Simulation summary

Q: What does transition-state theory on ωB97M-V//r2SCAN+rVV10 give for the reaction O-H* + MoO2Cl2 → O-MoO2Cl* + HCl at a full inhibitor layer of hexanethiol (bound by HexSH + OH* → C6H13S* + H2O; 4.5 per nm²) on amorphous Al₂O₃ film surface with an areal OH density of 7.2/nm² (10 Pa gas pressure, 1.11 nm² cell) (remark: not checked against measurements; one patch of a glass that a learned potential made; the slab has a lower form; with estimated vibrations)?
A: The common logarithm of the forward reaction rate coefficient (per second, from the adsorbed state) at 400 °C is 1.2.

Q: What does r2SCAN+rVV10 give for the ligand transfer F* + Hhfac → hfac* + HF, which hands hfac to a top In atom (originally bonded to 6 F) on InF₃ (011̄2) (lateral cell area of 1.17 nm²) (remark: this method missed its lab check on barriers; the product has a lower form)?
A: The Ea,overall (largest rise from any state to a later one, incl. desorption) is 1.39 eV.

Task: estimate the r²SCAN result for a Zn atom occupying a Si lattice site in alpha-quartz SiO₂ (P3₂21) (most stable geometry for each charge state) (remark: not checked against measurements).
Answer: trace of the relaxation volume tensor for q = -1, EF at the VBM 11.7 Å^3 and relaxation volume of the defect with charge -1, electron chemical potential at the CBM -3.2 Å^3

Task: estimate the r²SCAN result for L12 CuAu₃ (r²SCAN geometry).
Answer: areal ballistic conductance for transport normal to the (001) plane 0.711 ×10¹⁵ S/m², areal ballistic conductance for transport normal to the (110) plane 0.750 ×10¹⁵ S/m² and areal ballistic conductance for transport normal to the (111) plane 0.732 ×10¹⁵ S/m²

Task: estimate the r2SCAN+rVV10//rev-vdW-DF2 result for AlCl₂ on Al/Ir-terminated IrAl(110) (remark: the same calculation in rev-vdW-DF2 missed its lab check).
Answer: formation energy, ΔE_form, using solid Al, HCl gas and H₂ gas as references -4.31 eV

Task: estimate the r2SCAN+rVV10 result for the reaction O-[C5H13O2Si]* + Hf(NMe2)4 → O-Hf(NMe2)3* + [C5H13O2Si]NMe2* (Hf(NMe2)4 = tetrakis(dimethylamido)hafnium) at a full inhibitor layer of trimethoxy(propyl)silane (bound by Si(nPr)(OMe)3 + H* → SiC5H13O2* + CH4O; 2.5 per nm²) on amorphous HfO₂ film surface with an areal OH density of 6.7/nm² (lateral cell area: 1.19 nm²) (remark: not checked against measurements; from a constrained structure, not a true saddle; one patch of a glass that a learned potential made).
Answer: TS energy relative to separated reactants 2.65 eV and activation barrier relative to the adsorbed state 3.34 eV

Task: estimate the LAK on r2SCAN geometries result for an O atom (bonded to 2 Ga and 1 Zn; 3.87 Å from the defect) at an O vacancy (charge +2; the missing O was bonded to 1 Ga and 3 Zn; nearest metals Ga at 2.3 Å, Zn at 2.6 Å, Zn at 3.1 Å, Zn at 3.5 Å and Ga at 3.6 Å) in amorphous InGaZnO₄ with a low mass density of 5.53 g cm⁻³ (remark: such values missed their lab check; a learned potential made the glass).
Answer: ¹⁷O NMR quadrupolar coupling parameter C_Q 5.36 MHz

Q: What does ωB97M-V//ωB97X-D3(BJ) give for the gas-phase dissociation Ru(CO)3(CNMe)⁻ → Ru(CO)3 + CNMe⁻ (as loosely held pieces) (CNMe: methyl isocyanide) (remark: not checked against measurements)?
A: The dissociation energy D_0 is 3.21 eV.

Task: estimate the r2SCAN with spin–orbit coupling result for cubic MgAg₂In (Fm3̄m) (r²SCAN geometry) (remark: the lattice has imaginary phonons at 295 K in one or more functionals).
Answer: areal ballistic conductance for transport normal to the (001) plane 0.614 ×10¹⁵ S/m², areal ballistic conductance for transport normal to the (110) plane 0.607 ×10¹⁵ S/m² and areal ballistic conductance for transport normal to the (111) plane 0.632 ×10¹⁵ S/m²

Task: estimate the transition-state theory on r2SCAN+rVV10 (no better than guessing on published processes) result for the initial uptake of MoCl5 after the inhibitor butyl(dimethylamino)dimethylsilane (100 Pa; a layer with a one-molecule gap in each cell wherever it stays) on clean TiN(100) vs. a-SiO₂ with 4.1 OH/nm² (precursor partial pressure 10 Pa) (remark: this method missed its lab check on sticking probabilities; first steps on ideal surfaces, not a film's selectivity; one patch of a glass that a learned potential made; the slab has a lower form; this approach missed its lab check on selectivity; uptake on SiO2 is rough; uptake on TiN(100) may be too high).
Answer: log₁₀ of the uptake-rate ratio of TiN(100) to SiO₂ at 250 °C 4.9 and log₁₀ of the uptake-rate ratio of TiN(100) to SiO₂ at 400 °C 4.9

Task: estimate the r2SCAN ΔSCF on r2SCAN+rVV10 geometries result for an O atom (bonded to C, and to Ru of the surface; one of 3 alike) of intact adsorbed Mo(CO)6 on clean (110)-oriented RuAl surface (coverage = 1.00/nm2) (remark: its lab check passed, but had no case like this; at best metastable, as a reacted form is lower).
Answer: EB(O 1s) (EF = 0, calibrated to one experimental line) 531.03 eV

Q: What does r2SCAN-D4//ωB97X-D3(BJ) give for the electron-induced dipolar dissociation of gaseous HfF₃(NH₃) into F⁻ and HfF₂(NH₃)⁺ (remark: not checked against measurements)?
A: The 0 K thermochemical threshold energy is 9.40 eV.

Task: estimate the r2SCAN-D4//ωB97X-D3(BJ) result for the gas-phase ion-pair formation e⁻ + CFBr → CF⁺ + Br⁻ + e⁻ (remark: not checked against measurements).
Answer: 0 K thermochemical threshold energy 8.96 eV

Q: What does ωB97M-V//r2SCAN+rVV10 give for the reaction Si* + F* + HI(g) → SiI* + HF(g) at a top Si atom (originally bonded to 3 N and 1 F) on β-phase Si₃N₄(0001) with surface densities of 6.0 nm⁻² for fluorine and 6.0 nm⁻² for NH (lateral cell area of 1.50 nm²) (remark: not checked against measurements)?
A: The reaction energy of the ligand's uptake is 0.84 eV.

Q: What does r²SCAN give for a Ga atom (bonded to 4 O; 3.80 Å from the defect) at interstitial H (charge +1; as a hydroxyl; nearest metals Zn at 2.4 Å, In at 2.4 Å, Zn at 2.5 Å, Zn at 2.7 Å and Zn at 2.7 Å) in amorphous indium gallium zinc oxide with an atomic ratio of In:Ga:Zn = 1:3:2 (remark: such values missed their lab check; a learned potential made the glass)?
A: The C_Q(⁷¹Ga) is 5.9 MHz and the asymmetry ηQ of the quadrupole coupling tensor is 0.54.

Q: What does r²SCAN give for an extra In atom in amorphous Al2O3 (mean over cells' lowest sites) (remark: not checked against measurements; a learned potential made the glass)?
A: The (+/3+) transition level above the valence band is 1.76 eV and the (0/+) donor level above the valence band is 3.66 eV.

Task: estimate the ωB97M-V//r2SCAN+rVV10 result for CO on the fully Si–H terminated Si(111) surface (molecular adsorption, coverage 0.87 nm⁻²) (remark: not checked against measurements).
Answer: energy of adsorption, negative when adsorption is favorable -0.08 eV

Q: What does HSE06 on r2SCAN+rVV10 geometries give for the 180° domain wall on the (314̄0) plane in wurtzite AgI (IDB* model, kink interval 3½ cells, step mechanism: kink motion) (remark: not checked against measurements; small changes of the gap are unreliable)?
A: The calculated E_gap (of a single domain, on the supercell's k-mesh) is 2.53 eV, the calculated E_gap (with the walls, on the supercell's k-mesh) is 2.47 eV, the VBM shift relative to a single domain is -0.02 eV and the change in conduction band minimum from the single-domain value is -0.08 eV.

Q: What does r2SCAN on r2SCAN+rVV10 geometries give for a C atom (bonded to 3 H and Si; one of 3 alike) of intact adsorbed SiMe3(NMe2) on pristine Mo(110) (coverage = 0.89/nm2) (remark: at best metastable, as a reacted form is lower)?
A: The Bader charge on C in the ground state is -0.79 e, the Bader charge on C in the core-hole state, including the charge of the hole is -1.48 e and the increase in the adsorbate's Bader electron population with the core hole (an overestimate of the charge transfer) is 0.43.

Task: estimate the harmonic transition-state theory on optB88-vdW//rev-vdW-DF2 result for the reaction Ta(CH₃)* + H* → Ta* + CH₄* on Si-terminated TaSi₂(101̄2) (remark: the same calculation in rev-vdW-DF2 missed its lab check on barriers; the saddle is only one stage's, and another may be higher; DFT didn't follow the whole path).
Answer: log10 of the forward rate coefficient in s⁻¹ per surface site at 200 °C, for unit coverages of the reactants 2.1, log10 of the forward rate coefficient in s⁻¹ per surface site at 300 °C, for unit coverages of the reactants 4.0, log10 of the forward rate coefficient in s⁻¹ per surface site at 400 °C, for unit coverages of the reactants 5.3 and log10 of the site-normalized backward rate constant in s⁻¹ at unit coverages, 300 °C 8.4

Task: estimate the harmonic transition-state theory on rev-vdW-DF2 result for the reaction Ni(dmap)2* → Ni(CH3N(CH3)CH2C(CH3)O)(dmap)* + H* on Ni-terminated δ-Ni2Si(100) (axes b < a < c) (dmap: 1-dimethylamino-2-propoxide) (remark: this method missed its lab check on barriers; the barrier may be too low, as DFT didn't follow the whole path).
Answer: log10 kf(200 °C) in s⁻¹ 2.6, log10 kf(300 °C) in s⁻¹ 4.5, log10 kf(400 °C) in s⁻¹ 5.8, log10 of the site-normalized backward rate constant in s⁻¹ at unit coverages, 300 °C -2.7 and log10 of the reaction probability per incident gas molecule at 300 °C 0.0

Task: estimate the RPBE ΔSCF on r2SCAN+rVV10 geometries result for an N atom (bonded to 2 C and Nb; N-C 1.44 to 1.45 Å, N-Nb 2.03 Å; one of 4 alike) of gaseous pentakis(dimethylamido)niobium (Nb(NMe2)5) (molecule in vacuo) (remark: its lab check passed, but lacked some of these elements).
Answer: N 1s core ionization energy (vacuum-level reference, calibrated using one measured peak) 402.58 eV and N 1s XPS peak shift in binding energy, referenced to N with 3 bonded H neighbours in NH₃ vapour -2.94 eV

Q: What does ωB97M-V/SMD//B3LYP-D4 give for the intermediate in the aqueous cleavage of the Si-O bond of Si(OSiH3)(OH)2-OSiH3 (a cluster model of SiO2) by NH2OH (by its O) (3 further explicit waters, etchant at 1 mol/L, associative path; at this point: adduct)?
A: The WBI of the Si–O bond to the leaving group is 0.57, the q_IAO(central Si) is 1.85 e and the intrinsic atomic orbital (IAO) charge of the departing oxygen is -1.03 e.

Q: What does PBE0-D3(BJ)/SMD//B3LYP-D4 give for the aqueous cleavage of the P-O bond of [PH(O)2-OCH2CH3]⁻ by OH⁻ (3 further explicit waters, etchant at 1 mol/L, associative path) (remark: this method missed its lab check; the change with temperature is unreliable; continuum solvation is poor at so high a charge)?
A: The lg(k/s⁻¹) per bond from Eyring theory at 80 °C and c(etchant) = 1 mol/L is -6.6.

Q: What does ωB97X-D3(BJ) give for gaseous NEt⁺ (doublet, rearranged, cation of: ethylnitrene)?
A: The E_ZPE is 1.790 eV, the lowest harmonic vibrational frequency is 131 cm⁻¹ and the largest harmonic wavenumber is 3182 cm⁻¹.

Q: What does ωB97M-V/SMD//B3LYP-D4 with 12 explicit outer waters and a learned potential's vibrations give for the aqueous conversion of [Si(C2H3O2)2(OH)2(H2O)] (trigonal bipyramidal, singlet, ligand bound by 2 carboxyl O) to [Si(C2H3O2)2(OH)2] (tetrahedral, singlet, ligand bound by 2 carboxyl O) (balanced by liquid water; ligand, in any protonation state: acetate) (remark: not checked against measurements; unsure by about 10 kJ/mol)?
A: The ΔG°(25 °C) is 2.0 kJ/mol.

Task: estimate the ωB97X-D3(BJ) result for gaseous CuFCl⁺ (triplet, cation of: chlorofluorocopper) (remark: a ground state's spin is unsure).
Answer: harmonic frequency 1 of 4 (lowest to highest) 112 cm⁻¹, harmonic frequency 2 of 4 (lowest to highest) 116 cm⁻¹, harmonic frequency 3 of 4 (lowest to highest) 258 cm⁻¹ and harmonic frequency 4 of 4 (lowest to highest) 734 cm⁻¹

Q: What does GGA-PBEsol give for a supported Ru_5 cluster on a single layer of MoSe₂ (without surface reaction) (remark: the same calculation in r2SCAN+rVV10 missed its lab check; the flat form isn't level)?
A: The energy of the heaped or upright form less the flat-lying form is -1.30 eV.

Task: estimate the HISS result for N_O+F near the a-SiO₂/a-InGaZnO₄ interface (model 2) (d_int = 6.4 Å (in a-InGaZnO₄, from interface #1)) (remark: one site in one model; a nearby site is lower; a lower state of another sort isn't counted; includes a wider rearrangement of the stack; not checked against measurements).
Answer: Eb(F) at constant q = +1 (vs. free F atom, Eb > 0 means bound) 3.44 eV

Q: What does HSE06 ΔSCF on r2SCAN+rVV10 geometries give for a C atom (bonded to O and 2 C; C-O 1.23 Å, C-C 1.43 to 1.54 Å) of gaseous hexafluoroacetylacetone (enol) (Hhfac) (molecule in vacuo)?
A: The C 1s core ionization energy (vacuum-level reference, calibrated using one measured peak) is 294.73 eV and the C 1s XPS peak shift in binding energy, referenced to C with 4 bonded H neighbours in CH₄ vapour is 3.89 eV.

Q: What does r²SCAN give for the (111) coherent twin boundary in cubic C (Fd3̄m) (10×10²⁰ e⁻/cm³ in the conduction band) (remark: not checked against measurements)?
A: The planar fault energy is 157 mJ/m².

Task: estimate the r²SCAN result for an O atom (bonded to 2 In and 1 Ga; 2.91 Å from the defect) at an O vacancy holding two H (charge +2; as one H on metal and a hydroxyl; the missing O was bonded to 3 In; nearest metals In at 2.0 Å, In at 2.2 Å, In at 2.2 Å, Ga at 3.0 Å and Zn at 3.1 Å) in amorphous In-Ga-Zn oxide (In:Ga:Zn = 4:2:3) (remark: not checked against measurements; a learned potential made the glass; without the cell's charged background, about 0.2 eV higher per unit of positive charge; with the core hole its sign may differ).
Answer: initial-state chemical shift of the O 1s binding energy from its mean in the defect-free film -0.17 eV and initial-state O 1s core-level shift (CLS) from the same atom's binding energy in the pristine structure 0.23 eV